Computed values

## SnTe3 (tin telluride) (P4/mmm, No. 123), (110) facet, 12.6 Å film
HSE06 results
calculated band gap: 0.00 eV

## CaCO3 (P-1, No. 2), (001) facet, 12.5 Å film
HISS results
calculated band gap: 7.12 eV

## RbNaPb2As2 (rubidium sodium lead arsenide) (P3m1, No. 156), (11-20) facet, 6.4 Å film
GW (G0W0@PBEsol) results
calculated band gap: 1.26 eV

## Sr2Ag2In intermetallic (C2/c, No. 15)
rev-vdW-DF2 results
calculated band gap: 0.00 eV

## Zr3Pd2Al intermetallic (P4/mmm, No. 123), (101) facet, 11.7 Å film
r2SCAN results
calculated band gap: 0.00 eV

## Ga5P2As2Sb (C2, No. 5), (100) facet, 17.9 Å film
HSE06 results
calculated band gap: 1.60 eV

## CaLaCuGa intermetallic (F-43m, No. 216), (110) facet, 7.7 Å film
PBEsol results
calculated band gap: 0.00 eV

## SiTe (C2, No. 5)
HSE06+D3 results
calculated band gap: 0.85 eV
observed: SiTe (amorphous): optical gap = 1.24 eV (mobility edge to mobility edge transition, pump-probe reflectivity)

## Zr3RhCo2Ga3 intermetallic, film with its surfaces parallel to the (10-10) planes, about 12 Å thick (on the ordered crystal's own axes), with Ni for the outermost Co
HSE06 results
calculated band gap: 0.00 eV

## HfSi2C3 (Imm2, No. 44)
HSEsol results
calculated band gap: 1.18 eV

## Hf2CSb (R-3m, No. 166), (11-20) facet, 5.1 Å film
PBEsol results
calculated band gap: 0.00 eV

## γ-Si3N4
GLLB-SC results
calculated band gap: 5.94 eV
observed: band gap = 5.05 eV (γ, spinel, direct)

## Au3Cu3Ga intermetallic (P63/m, No. 176)
vdW-DF3-opt1 results
calculated band gap: 0.00 eV

## wurtzite BP (P63mc, No. 186)
r²SCAN+D4 results
calculated band gap: 1.21 eV
observed: BP (F-43m): band gap = 2.1 eV

## Sr3SeTe2 (Immm, No. 71), (001) facet, 13.8 Å film
HSE06 results
calculated band gap: 2.24 eV

## Fr5Br2I3 (C2/m, No. 12)
HSE06 results
calculated band gap: 4.48 eV

## CuP3O8 (C2/m, No. 12)
mBJ results
calculated band gap: 1.86 eV

## BaMn2Bi2 intermetallic (I4/mmm, No. 139), (100) facet, 6.8 Å film
HSE06 results
remark: not the ground state
calculated band gap: 0.00 eV

## TiWCoPtSi4 (Cm, No. 8)
HSE06 results
calculated band gap: 0.00 eV

## Rh3Co4 intermetallic (R3m, No. 160), (11-20) facet, 3.9 Å film
PBEsol results
calculated band gap: 0.00 eV

## Ga4N2PAs (Cm, No. 8)
r²SCAN-L results
calculated band gap: 0.00 eV

## Ag9Cu (P4/m)
r²SCAN+D3(BJ)-ATM+SOC results
calculated band gap: 0.00 eV

## LiAg3Cu2P2S8 (C2, No. 5)
sX-LDA results
calculated band gap: 2.51 eV

## Mg7Pd2Ag (P3m1), (11-20) surface, 6.9 Å film
PBEsol results
calculated band gap: 0.00 eV